Computed values

ThWO4(TeO3) in P21/c / r2SCAN / crystal density 8.01 g cm⁻³ / energy relative to competing phases -7 meV atom⁻¹ / cohesive energy of the solid 6.13 eV per atom
KSnCl3 in P-31m / r²SCAN+rVV10 / crystal density 2.56 g cm⁻³ / cohesive energy of the solid 3.22 eV per atom
LiMgCdIn in F-43m, #216 / r2SCAN / crystal density 5.24 g cm⁻³ / cohesive energy of the solid 1.90 eV per atom / Fermi-level density of states 0.293 per eV per atom
RbPdH3 in Pm-3m / r2SCAN / crystal density 5.55 g cm⁻³ / cohesive energy of the solid 2.49 eV per atom / Fermi-level density of states 0.154 per eV per atom
NaBa2O in I4/mcm, #140 / r²SCAN+rVV10 / crystal density 2.94 g cm⁻³ / energy relative to competing phases 18 meV atom⁻¹ / cohesive energy of the solid 3.52 eV per atom / Fermi-level density of states 0.68 per eV per atom
Hg3Br2 in C2/m, #12 / r²SCAN+rVV10 / crystal density 8.88 g cm⁻³ / energy relative to competing phases 15 meV atom⁻¹ / cohesive energy of the solid 1.42 eV per atom
Cs2TlBiF6 in Fm-3m / r2SCAN / crystal density 5.62 g cm⁻³ / energy relative to competing phases 26 meV atom⁻¹ / cohesive energy of the solid 3.70 eV per atom
CaHf2N3 in P63/mmc, #194 / PBEsol / crystal density 9.93 g cm⁻³ / Fermi-level density of states 0.19 per eV per atom
SbSI in P3m1, #156 / r²SCAN+rVV10 / crystal density 5.03 g cm⁻³ / energy relative to competing phases 92 meV atom⁻¹ / cohesive energy of the solid 2.73 eV per atom [measured: SbSI (Pnma): density = 5.33 g/cm³ (308 K, X-ray)]
LiSbF6 in R-3, #148 / r2SCAN / crystal density 3.96 g cm⁻³ / energy relative to competing phases -151 meV atom⁻¹ / cohesive energy of the solid 3.92 eV per atom
VRh2B2 in P31 / r2SCAN / crystal density 8.78 g cm⁻³ / energy relative to competing phases 90 meV atom⁻¹ / cohesive energy of the solid 6.08 eV per atom / Fermi-level density of states 0.40 per eV per atom
Li2InSb in Fm-3m, #225 / r2SCAN / crystal density 4.95 g cm⁻³ / energy relative to competing phases 95 meV atom⁻¹ / cohesive energy of the solid 2.47 eV per atom / Fermi-level density of states 0.02 per eV per atom
γ-MoC / r2SCAN / crystal density 8.67 g cm⁻³ / cohesive energy of the solid 6.78 eV per atom / Fermi-level density of states 0.192 per eV per atom [measured: density = 8.774 g/cm³ (WC type, 298 K, theoretical, from lattice constants)]
Zr2Be3Si in P-6m2, #187 / r2SCAN / crystal density 4.70 g cm⁻³ / cohesive energy of the solid 5.07 eV per atom / Fermi-level density of states 0.371 per eV per atom
Sn2O3 in Pmn21, #31 / r²SCAN+rVV10 / crystal density 6.33 g cm⁻³ / energy relative to competing phases 56 meV atom⁻¹ / cohesive energy of the solid 4.80 eV per atom
MoO3 in Cc / r²SCAN+rVV10 / crystal density 3.53 g cm⁻³ / energy relative to competing phases 43 meV atom⁻¹ / cohesive energy of the solid 5.69 eV per atom [measured: MoO3 (Pnma): density = 4.7 g/cm³ (298 K); MoO3 (orthorhombic, Pnma): cohesive energy = 5.535 eV per atom (atomization energy at 0 K)]